Computed values

## Nb5Cu4Si4 (space group I4/m)
DFT (r2SCAN) results
calculated bandgap energy: 0.00 eV

## TlMnF4·H2O (space group C2/c)
r²SCAN+U results
m_e*: 3.70 mₑ

## Ti2FeNiIr2In2 (space group P-4m2)
DFT (r2SCAN) results
Ti–Fe nearest-neighbor distance: 2.68 Å
Ti–Ir nearest-neighbor distance: 2.68 Å
Ir–In nearest-neighbor distance: 2.69 Å
Ni–In nearest-neighbor distance: 2.69 Å

## C19H14N2O4 (space group P-1)
r²SCAN+rVV10 results
effective mass of electrons at an angle of 18° to the crystallographic b axis: 1.2 mₑ
CB effective mass m_e* at 18° from the a* direction: 2.8 mₑ
effective mass of electrons at an angle of 8° to the crystallographic c axis: 6.5 mₑ

## MnGa2F6 (space group C2/c)
r²SCAN+U results
remark: elastically unstable
elastic constant C11: 60.8 GPa
elastic constant C12: 21.6 GPa
elastic constant C13: 13.3 GPa
elastic constant C22: 29.1 GPa
elastic constant C23: 6.6 GPa
elastic constant C33: 94.2 GPa

## Ni3CoSe8 (space group C2/m)
r²SCAN+rVV10 results
L*: 81
a*: 0.00
CIE b*: 1
metric chroma C*_ab: 1

## Mn3TeO6 (space group R-3)
r²SCAN+U results
elastic constant C11: 207 GPa
elastic constant C12: 94.2 GPa
elastic constant C13: 97.2 GPa
elastic constant C33: 178 GPa
elastic constant C44: 54.5 GPa
elastic constant C14: -3.6 GPa

## LaPd4Pt2 (space group I4/mmm)
DFT (r2SCAN) results
mean Bader charge on lanthanum atoms: 1.66 e
mean Bader charge on palladium atoms: -0.22 e
mean Bader charge on platinum atoms: -0.38 e